Calculated properties

Ga2Mg3Y6Zn (Cm) by r2SCAN => average distance from Zn to its 14 nearest neighbors 3.388 Å, average distance from Mg to its 14 nearest neighbors 3.388 Å